Simulation summary

| Crystal | Symmetry | Case | Theory | Remark | Result |
|---|---|---|---|---|---|
| ZnInGaO4 | R3m | W(Zn) defect | HSE06 | - | emission linewidth at 300 K for hole capture by the +3 charge state 0.76 eV |
| amorphous SiO2 with 4.1 OH/nm² | - | reaction [C2H3O2]* + Ru(chd)(CO)3 → [C2H3O2]Ru(chd)(CO)2* + CO (Ru(chd)(CO)3 = tricarbonyl(1,3-cyclohexadiene)ruthenium) at a full inhibitor layer of acetic acid (bound by AcOH + OH* → C2H3O2* + H2O; 3.4 per nm²), 1.45 nm² cell, gas at 10 Pa | transition-state theory on HSE06-D3(BJ)//r²SCAN+rVV10 | not checked against measurements; from a constrained structure, not a true saddle; one patch of a glass that a learned potential made; the slab has a lower form; with estimated vibrations | log10 k_fwd (k_fwd in s⁻¹, adsorbed reactant) at 250 °C -3.5 |